DFT results

According to HSE06 hybrid DFT, ScSeF [Cmcm] (remark: doubtful: it includes the strain energy of another functional's geometry) has a formation energy of -2.87 eV/atom.